Computed values

| Formula | System | Theory | Remark | Result |
|---|---|---|---|---|
| YAG (YAG) | Ba dopant on an Y site (Ba(Y)) | DD-RSH-CAM | a lower state may be missing; this method missed its lab check on levels | zero-phonon line energy E_ZPL for capture of an electron by the defect with charge 0 5.74 eV; Franck–Condon relaxation energy on electron trapping by the 0 charge state 1.35 eV; ⟨ħω⟩ (e⁻ capture, initial q = 0) 67 meV; lower bound on the electron–phonon coupling strength (Huang–Rhys S) for electron capture at defect charge 0 20.3; classical NMP barrier (e⁻ capture, initial charge state 0) 3.55 eV; luminescence peak if a centre of charge 0 captures an electron radiatively 4.39 eV |
| (Mg, Ta) co-doped monoclinic HfO2 (P21/c) with 3.12% Mg and 6.25% Ta on the cation sites | zero pressure, one Hf29Ta2MgO64 SQS | r2SCAN+rVV10 | - | unit-cell angle β 99.2 deg; V/N_cation 34.02 Å^3 |
| non-crystalline In–Ga–Zn oxide with [In]:[Ga]:[Zn] = 1:1:4 | O atom (bonded to 1 Ga and 3 Zn; 2.89 Å from the defect) at interstitial H (charge -1; as a hydroxyl; nearest metals Zn at 2.5 Å, Zn at 2.7 Å, Zn at 2.8 Å, Zn at 2.8 Å and Ga at 3.0 Å) | LAK on r2SCAN geometries | such values missed their lab check; a learned potential made the glass; metals trap two of the electrons, and in HSE06 such forms are almost never as stable as charge +1 | NQCC C_Q for ¹⁷O -2.20 MHz |
| Si4O5N2 on Si(001) | Si atom (bonded to 4 Si at 2.34 to 2.37 Å; 2.6 Å from the defect's centre; 7.5 Å into the Si from the other interface) at interstitial H (charge -1; 7.9 Å into the Si from the interface) in a stack | PBEsol ΔSCF on HSE06 geometries | atoms' shifts narrowly missed their lab check; one small model of the interface; the frozen core made Si's shifts 12% too large in test molecules | Si 2p binding energy shift with respect to the average in the interior of defect-free silicon -0.48 eV; Si 2p core-level shift in the initial-state approximation, relative to the average for atoms inside the silicon in the absence of the defect -0.44 eV; Si 2p BE shift due to core-hole screening, relative to the mean line inside the Si in the absence of the defect -0.04 eV |